DFT results

We ran r2SCAN on orthorhombic LaPtGa (Pnma) and found that its mean Bader charge (La) is 1.50 e, its mean Bader charge (Pt) is -1.58 e and its mean Bader charge (Ga) is 0.08 e.

When tetragonal GaRuSbO6 (P42nm) is calculated with r2SCAN, the elastic constant (C11) is 293 GPa, the elastic constant (C12) is 196 GPa, the elastic constant (C13) is 160 GPa, the elastic constant (C33) is 491 GPa, the elastic constant (C44) is 124 GPa and the elastic constant (C66) is 217 GPa.

We ran r2SCAN on orthorhombic CrMn3N (Pmn21) and found that its log moment slope with log volume is 0.94 and its hydrostatic bulk modulus is 89.3 GPa.

When rhombohedral Pd6Zn (R-3m) is calculated with r2SCAN, the states at the Fermi level is 1.18 per eV per atom.

When hexagonal Mg14FeSb (P-6m2) is calculated with r2SCAN, the volume is 21.7 Å³/atom.

We ran r2SCAN on monoclinic Ca3Ni4In2 (C2/m) and found that its mean Bader basin volume (Ca) is 14.9 Å³, its mean Bader basin volume (Ni) is 21.2 Å³ and its mean Bader basin volume (In) is 26.8 Å³.

We ran r2SCAN on orthorhombic Na2Os2O7 (Imma) and found that its volume is 12.2 Å³/atom.

We ran r2SCAN on tetragonal Ti8Pt3Ag (P4/mmm) and found that its field gradient Vzz (Ag) is -8.11 ×10²¹ V/m² and its field gradient's asymmetry (Ag) is 0.00.

We ran r2SCAN on monoclinic Gd3Si2S8Br (C2/c) and found that its mean Bader charge (Gd) is 2.00 e, its mean Bader charge (Si) is 2.73 e, its mean Bader charge (S) is -1.35 e and its mean Bader charge (Br) is -0.68 e.

We ran r2SCAN on Ag2In2Ga (C2/m) and found that its plasma frequency is 7.17 eV, its rms Fermi velocity is 11.3 ×10⁵ m/s, its resistivity times mean free path is 11.5 ×10⁻¹⁶ Ω m², its lowest plasma frequency is 6.78 eV, its highest plasma frequency is 7.57 eV and its resistivity times mean free path along best axis is 10.8 ×10⁻¹⁶ Ω m².

When trigonal PaRhSbH (P3m1) is calculated with r2SCAN shifted to the HSE06 gap, the refractive index at 589 nm (across c) is 3.95 and the refractive index at 589 nm (along c) is 5.02.

We ran r2SCAN on orthorhombic Ta3S2 (Aem2) and found that its sunlight absorbed by an opaque piece is 51 %, its daylight through a 10 nm film is 22 %, its width of hyperbolic range is 0.00 eV and its mean interband ε2 from 800 to 2500 nm is 15.